{"compound": "ScTlMo₂O₈", "space_group": "P-3m1, no. 164", "system": "uniaxial ε_[0001] = +2.4%, ε⊥ = 0", "method": "LDA", "remark": "doubtful", "hole effective mass (harmonic mean over directions) [m0]": 2.700}
{"compound": "BaPbZr₂O₆", "space_group": "P4/mmm, no. 123", "method": "PBE", "remark": "doubtful", "hole effective mass (harmonic mean over directions) [m0]": 1.570}
{"compound": "InGa₃O₆", "space_group": "R3, no. 146", "method": "PBEsol", "remark": "doubtful", "hole effective mass (harmonic mean over directions) [m0]": 1.520}
{"compound": "Al₂SeS", "system": "two-dimensional crystal", "method": "PBEsol", "remark": "doubtful", "hole effective mass (harmonic mean over directions) [m0]": 2.146}
{"compound": "Ge2SnSiO8", "space_group": "Immm", "method": "PBEsol", "hole effective mass (harmonic mean over directions) [m0]": 1.330}
{"compound": "Cd₃Mg₅S₈", "space_group": "P3m1, no. 156", "method": "PBEsol", "hole effective mass (harmonic mean over directions) [m0]": 0.561}
{"compound": "GaZnInO4", "space_group": "R3m", "method": "LDA", "remark": "doubtful", "hole effective mass (harmonic mean over directions) [m0]": 1.073}
{"compound": "GeSc₂Se₂Te₂", "space_group": "I-4m2, no. 119", "system": "-3.6% biaxial (001) strain at constant perpendicular cell length", "method": "r²SCAN", "remark": "doubtful: the gap is so narrow that the bands may be inverted", "hole effective mass (harmonic mean over directions) [m0]": 0.152}
{"compound": "Rb₂SnBr₃I₃", "space_group": "Fmm2, no. 42", "method": "r²SCAN", "remark": "doubtful", "hole effective mass (harmonic mean over directions) [m0]": 0.866}
{"compound": "calcite-type GaBO₃", "space_group": "R-3c, no. 167", "system": "(10-10) plane strained biaxially by +2%", "method": "PBEsol", "remark": "doubtful", "hole effective mass (harmonic mean over directions) [m0]": 1.307}
{"compound": "AlSiGeTaO8", "space_group": "I-4m2", "method": "LDA", "remark": "doubtful", "hole effective mass (harmonic mean over directions) [m0]": 1.393}
{"compound": "SrLaGaO4", "space_group": "I4mm", "system": "+0.75% biaxial strain in the (110) plane", "method": "vdW-DF-cx", "remark": "doubtful", "hole effective mass (harmonic mean over directions) [m0]": 2.371}
{"compound": "NaCuTiN2", "space_group": "P-4m2", "method": "RPBE", "hole effective mass (harmonic mean over directions) [m0]": 1.583}
{"compound": "KScTi2O6", "space_group": "P4/mmm", "method": "r²SCAN", "hole effective mass (harmonic mean over directions) [m0]": 1.398}
{"compound": "gray Se", "lab value": "hole mass 1.4 m_e (trigonal, density-of-states)", "method": "LDA", "hole effective mass (harmonic mean over directions) [m0]": 0.445}
{"compound": "TlBiTeSe", "space_group": "C2/m", "method": "LDA", "hole effective mass (harmonic mean over directions) [m0]": 0.163}
{"compound": "Ga₃AlO₆", "space_group": "Cm, no. 8", "system": "uniaxial ε_[010] = +1.6%, ε⊥ = 0", "method": "PBE", "remark": "doubtful", "hole effective mass (harmonic mean over directions) [m0]": 3.876}
{"compound": "SnHfSi₂O₈", "space_group": "Cmmm, no. 65", "method": "r²SCAN", "hole effective mass (harmonic mean over directions) [m0]": 1.557, "Hill shear modulus [GPa]": 140.9, "modulus of elasticity (Hill average) [GPa]": 358.3}
{"compound": "Zn₄SnSiO₈", "space_group": "F-43m, no. 216", "method": "PBE", "remark": "doubtful", "hole effective mass (harmonic mean over directions) [m0]": 2.391}
{"compound": "SnGeS4", "space_group": "I-4", "system": "+2.4% uniaxial strain along [100], other dimensions held", "method": "PBEsol", "remark": "doubtful", "hole effective mass (harmonic mean over directions) [m0]": 0.581}
{"compound": "rutile TiO2", "space_group": "P42/mnm", "system": "-3% biaxial strain in the (001) plane, other dimensions held", "lab value": "unstrained TiO2 (anatase, I41/amd): hole mass 0.8 m_e (298 K)", "method": "GFN1-xTB (tight binding)", "hole effective mass (harmonic mean over directions) [m0]": 0.785, "strain energy [meV per atom]": 18.04, "mean in-plane stress (negative in compression) [GPa]": -11.36}
{"compound": "Sn₂S₃Se", "space_group": "Imm2, no. 44", "method": "r²SCAN", "remark": "doubtful", "hole effective mass (harmonic mean over directions) [m0]": 0.643}
{"compound": "BaMgC2O6", "space_group": "R-3m", "method": "r²SCAN", "hole effective mass (harmonic mean over directions) [m0]": 1.860}
{"compound": "MgZnO₂", "space_group": "Cm, no. 8", "system": "(001) plane strained biaxially by -3%", "method": "PBEsol", "remark": "doubtful", "hole effective mass (harmonic mean over directions) [m0]": 0.931}
{"compound": "GeSi3O8", "space_group": "C2/m", "system": "+1% biaxial strain in the (001) plane, other dimensions held", "method": "PBEsol", "hole effective mass (harmonic mean over directions) [m0]": 1.265, "strain energy [meV per atom]": 3.458, "mean in-plane stress (negative in compression) [GPa]": 6.802}
{"compound": "Ge₂SbBiS₅", "space_group": "P3m1, no. 156", "method": "r2SCAN+rVV10", "remark": "doubtful", "hole effective mass (harmonic mean over directions) [m0]": 0.323}
{"compound": "SnGeSi₂O₈", "space_group": "Cmm2, no. 35", "method": "r²SCAN", "hole effective mass (harmonic mean over directions) [m0]": 1.400}
{"compound": "Ba₃PBi", "space_group": "P-6m2, no. 187", "method": "PBE+D3(BJ)", "remark": "doubtful: the gap is so narrow that the bands may be inverted", "hole effective mass (harmonic mean over directions) [m0]": 0.924}
{"compound": "Cu₂S", "space_group": "P4₃2₁2, no. 96", "lab value": "Cu2S (γ): hole mass 3 m_e (optical)", "method": "LDA", "hole effective mass (harmonic mean over directions) [m0]": 1.005}
{"compound": "SnSi₄C₅", "space_group": "R3m, no. 160", "system": "+2% biaxial (10-10) strain at constant perpendicular cell length", "method": "LDA", "remark": "doubtful: the gap is so narrow that the bands may be inverted", "hole effective mass (harmonic mean over directions) [m0]": 0.578}
{"compound": "InYAl₂N₄", "space_group": "Cm, no. 8", "method": "r²SCAN", "hole effective mass (harmonic mean over directions) [m0]": 1.549}
{"compound": "Cd₅Zn₂S₇", "space_group": "R3m, no. 160", "method": "PBEsol", "hole effective mass (harmonic mean over directions) [m0]": 0.346}